r²SCAN predicts that trigonal PtAl (P3m1, no. 156) has an energy of formation of -0.6 eV/atom. In experiments on PtAl (P213), the formation enthalpy is -47.95 kcal/mol (298 K).
GGA-PBEsol gives orthorhombic LaSc2In2N5 (Imm2, no. 44) (remark: without LO-TO splitting) a top optical phonon of 580 cm-1.
r²SCAN gives hexagonal CoCN2 (P6_3/mmc, no. 194) ((0001) in-plane biaxial strain of -3%) a strain normal to the (0001) plane of 1.458 %.
r²SCAN+D3(BJ) gives triclinic Hg2AsI2 (P-1, no. 2) a density of 7.166 g/cm³, a mean distance to the nearest neighbour of 2.602 Å, a lattice constant a of 7.179 Å, a lattice constant b of 7.499 Å, a lattice constant c of 7.593 Å and a mean distance from the As site to its 3 nearest neighbours of 2.505 Å.
HSE gives rhombohedral B2PSb (R3m, no. 160) ((11-20) in-plane biaxial strain of +3%) a calculated smallest direct gap of 1.812 eV.
SevenNet-0 (machine-learned potential) gives cubic MgLuPdAg (F-43m, no. 216) (remark: without LO-TO splitting) a top optical phonon of 200 cm-1.
HSE gives Na2AgAuSe2 (P-6m2) (on the lattice of Na2AgAuTe2) a calculated band gap of 0.0 eV.
r²SCAN gives orthorhombic BaAl2S4 (Cccm, no. 66) a mean electron mass of 0.69 m_e.
r²SCAN gives W2CSi (Imm2) an energy of formation of 0.3 eV/atom.
DFT-LDA predicts that trigonal K2Mg2Si2O7 (P-31m, no. 162) (remark: doubtful: it includes the strain energy of another functional's geometry) has an energy of formation of -3.0 eV/atom.
r²SCAN gives 2H-Au a resistivity from phonons at 300 K (in the basal plane) of 3.303 μΩ cm, a resistivity from phonons at 300 K (along c) of 3.746 μΩ cm, an electron-phonon coupling constant λ of 0.251 and an electrons' mean free path at 300 K of 25.32 nm. Experimentally, Au (Fm-3m) has a resistivity of 2.4 μΩ cm (300 K) and an electron–phonon coupling constant of 0.13 (femtosecond pump-probe reflectivity). Experimentally, Au (fcc, Fm-3m) has a resistivity of 2.2 μΩ cm (293 K).
MS2 predicts that CuO (F-43m) (-2.4% uniaxial strain along [110]) has a density of states within about 0.2 eV of the Fermi level of 1.139 states/eV per atom and a mean Fermi velocity of 2.855 10⁵ m/s.
MS1 predicts that trigonal Sc3C2 (P-3m1, no. 164) (at 5 GPa) has a volume of 16 Å³/atom.
rev-vdW-DF2 gives hexagonal ScNi2Al (P6_3/mmc, no. 194) a volume of 14 Å³/atom.
AM05 gives tetragonal CaHfZrIr2 (I-4m2, no. 119) a calculated band gap of 0.0 eV.
HSE06+BSE predicts that rhombohedral MgCN2 (R-3m, no. 166) ((11-20) in-plane biaxial strain of +1%) has a binding energy of the lowest direct exciton of 1.572 eV and a refractive index at 589 nm with excitons of 1.924.